Computed values

compound	symmetry	functional	remark	maximum zone-center phonon frequency (no LO-TO splitting) [cm⁻¹]
TaNb2Co2Mo	No. 65	MACE-MPA-0 (machine-learned potential)	without LO-TO splitting	192